Q: What does r2SCAN+rVV10 give for polar o-HfO<sub>2</sub> co-doped on the cation sublattice with Y (12.5%) and Mo (6.25%) (σ = 0, Hf<sub>26</sub>Y<sub>4</sub>Mo<sub>2</sub>O<sub>64</sub> SQS (one configuration), monodomain, direction 1 = longest axis, direction 3 = +P defined from the fluorite structure) (remark: not checked against measurements)?
A: The elastic modulus C11 is 325 GPa, the elastic modulus C22 is 367 GPa, the elastic modulus C33 is 368 GPa, the elastic modulus C23 is 120 GPa, the elastic modulus C13 is 96 GPa and the elastic modulus C12 is 124 GPa.

Task: estimate the HSE06 hybrid DFT result for extra Cu atom at an interstitial site near the SiO<sub>2</sub>/Si<sub>3</sub>N<sub>4</sub> interface (0.5 Å into the amorphous SiO2 from interface 2, bonded to 2 N + 2 O at charge +2, bonded to 1 N + 1 O + 2 Si at charge -1) (remark: one site in one model; its depth differs with its charge).
Answer: net spin polarization N↑ − N↓ in charge state +1 0.00 μB, Cu–O bond length, the shortest bond of the Cu atom, in charge state +1 1.965 Å and IAO charge of the Cu atom, charge state +1 0.74 e

Task: estimate the rev-vdW-DF2 result for the reaction HfF2* → HfF* + F* on Hf/N-terminated HfN(100).
Answer: d<sub>TS</sub>(Hf-F), breaking bond 3.51 Å, ν‡ (magnitude of the imaginary frequency, fixed slab) 82 1/cm, q<sub>Bader</sub>(ads) at the TS -0.78 e and E<sub>ZPE</sub>(TS) − E<sub>ZPE</sub>(IS) -0.02 eV

Task: estimate the r2SCAN meta-GGA result for a Si vacancy near the interface of Al2O3 on 4H-SiC(0001) (1.4 Å into the 4H-SiC from interface 2, the C face, (000-1), of 4H-SiC against Al2O3, at a site bonded to 4 C) (remark: one site in one model; the defect moves or rebonds away from this site; includes a wider rearrangement of the stack; not converged with the cell's size; the same calculation in HSE06 missed its lab check).
Answer: Hubbard U of the defect level, U_eff, with q = +1 as the middle charge state -0.31 eV

Task: estimate the r2SCAN meta-GGA result for an O vacancy near the interface of HfO2/SiO2 on Si(001) (model 2) (0.1 Å into the amorphous SiO2 from interface 3, the second interface of SiO2 with HfO2, at a site bonded to 1 Hf + 1 Si, Fermi level at the VBM of Si, against O2 molecules) (remark: one site in one model; a nearby site is lower; a lower state of another sort isn't counted; includes a wider rearrangement of the stack; not converged with the cell's size; not checked against measurements).
Answer: ΔH<sub>f</sub> (q = +2) 5.38 eV

Task: estimate the HSE06 on r2SCAN geometries result for an O atom (bonded to 1 In and 2 Ga; 3.68 Å from the defect) at an O vacancy holding two H (charge +2; as one H on metal and a hydroxyl; the missing O was bonded to 3 Ga; nearest metals Ga at 1.8 Å, Ga at 2.1 Å, Ga at 2.1 Å, Ga at 3.1 Å and Ga at 3.6 Å) in amorphous In-Ga oxide (In:Ga = 1:5) (remark: such values missed their lab check; a learned potential made the glass).
Answer: oxygen-17 quadrupolar coupling C_Q 5.72 MHz

Q: What does HSE06+D3(BJ)//r2SCAN+rVV10 give for a single Os adatom on clean α-Al<sub>2</sub>O<sub>3</sub>(0001) (remark: the same calculation in r2SCAN+rVV10 missed its lab check on metal adatoms)?
A: The ΔE<sub>ads</sub> from the free atom (negative = exothermic) is -1.879 eV.

Task: estimate the DD-PBE0 on HSE06 geometries result for a complex of substitutional Sc on the Hf site and an O-site vacancy in baddeleyite-type HfO<sub>2</sub> (net charge +2, electron spin 1/2, host O site with 3 bonds to Hf averaging 2.08 Å, symmetry close to C1).
Answer: total net spin on hafnium atoms -0.02 electrons, total net spin on oxygen atoms 1.03 electrons and total net spin on scandium atoms -0.01 electrons

Task: estimate the r2SCAN meta-GGA result for an O atom (bonded to 3 Ga; 3.29 Å from the defect) at an O vacancy (charge +2; the missing O was bonded to 3 Ga; nearest metals Ga at 1.6 Å, Ga at 2.1 Å, Ga at 2.2 Å, Ga at 3.1 Å and Ga at 3.3 Å) in amorphous Ga<sub>2</sub>O<sub>3</sub> (a-Ga<sub>2</sub>O<sub>3</sub>) (remark: such values missed their lab check; a learned potential made the glass; includes a lasting rearrangement of the glass).
Answer: oxygen-17 quadrupolar coupling C_Q 3.62 MHz and EFG tensor asymmetry 0.75

Task: estimate the PBE0-D3(BJ)//ωB97X-D3(BJ) result for gaseous Cu(acac)(PMe3) (name: (acetylacetonato)(trimethylphosphine)copper) (remark: not checked against measurements; the double hybrid and the other functionals disagree).
Answer: ionisation energy (vertical) 6.94 eV and IE_ad 6.39 eV

Task: estimate the RPBE result for Ta-vacancy-assisted migration of Ta-site Co in bcc Ta (path: the lowest for long-range travel) (remark: the same calculation in PBEsol missed its lab check).
Answer: activation volume for migration (positive when the barrier increases with pressure) 3.2 Å³, minimum ∂E<sub>m</sub>/∂ε<sub>biax</sub> over orientations, (110) plane, tensile strain positive -52 meV/%, strain derivative of the migration barrier for biaxial strain in the (110) plane (tensile positive), maximum over orientations -22 meV/% and strain coefficient of the migration energy under uniaxial tension along [100] -9 meV/%

Q: What does binary-encounter-Bethe (BEB) theory on G0W0 levels//ωB97X-D3(BJ) give for gaseous Y(iPr)Cl2 (name: dichloro(isopropyl)yttrium) (remark: not checked against measurements)?
A: The total electron ionization cross section at 70 eV is 20.7 Å², the total electron ionization cross section at 100 eV is 19.8 Å², the total electron ionization cross section at 200 eV is 15.3 Å², the total electron ionization cross section at 500 eV is 8.77 Å² and the total electron ionization cross section at 1000 eV is 5.27 Å².

Task: estimate the r2SCAN ΔSCF result for an O atom (neighbours Zn at 1.91 Å (which has 4 O), Zn at 1.93 Å (4 O), Zn at 1.96 Å (4 O); 3.11 Å from the defect) at an O vacancy (charge +2; the missing O was bonded to 2 In and 2 Zn; nearest metals Zn at 1.8 Å, In at 2.6 Å, Zn at 2.6 Å, In at 2.7 Å and In at 3.4 Å) in amorphous In-Ga-Zn oxide (In:Ga:Zn = 2:1:3) (remark: not checked against measurements; a learned potential made the glass; includes a lasting rearrangement of the glass; without the cell's charged background, about 0.2 eV higher per unit of positive charge).
Answer: O 1s core-level shift (CLS) from the mean O binding energy in the pristine film -0.57 eV

Task: estimate the harmonic transition-state theory on r2SCAN+rVV10//rev-vdW-DF2 result for the reaction Ru(hfac)2(CO)2* → Ru(hfac)2(CO)* + CO* on Ru(0001) precovered with 0.6 hfac per nm² (1.59 nm² cell, hfac: hexafluoroacetylacetonate) (remark: the same calculation in rev-vdW-DF2 missed its lab check on clean surfaces' barriers; any barrier to entering the layer is left out; may be too fast, as any rise to the separated fragments isn't counted).
Answer: log10 of the reactive uptake coefficient at 300 °C, excluding site blocking by the layer 0.0

Task: estimate the rev-vdW-DF2//r2SCAN+rVV10 result for the reaction O-Zr(OMe)3* + H2O → O-Zr(OH)(OMe)2* + MeOH (co-reactant's ligand exchange; following O-H* + Zr(OMe)4 → O-Zr(OMe)3* + MeOH; the grafted Zr is bonded to two O of the surface) on hydroxylated m-ZrO<sub>2</sub>(-111) slab carrying 4.5 bridging OH groups per square nanometre (calculated in a cell of 1.33 square nanometers) (remark: not checked against measurements).
Answer: energy change on reactant adsorption (adsorbed minus separated) -1.03 eV, final-state energy with the by-product desorbed, referenced to the isolated reactants 0.15 eV, final-state energy with the by-product desorbed, referenced to the isolated reactants (best site found) 0.11 eV, reaction energy ΔE from non-interacting reactants to adsorbed products, desorption not included -0.47 eV and energy of desorption of the volatile reaction product 0.62 eV

Task: estimate the r2SCAN-D4//ωB97X-D3(BJ) result for an intermediate of the gas-phase ligand exchange Sc(Me-amd)Cp2 + AlCl3 → Sc(Me-amd)CpCl + AlCpCl2 (singlet, with both the old and the new bonds; Me-amd: N,N'-dimethylacetamidinate) (remark: not checked against measurements).
Answer: enthalpy relative to the separated reactants at 298 K -91.4 kJ/mol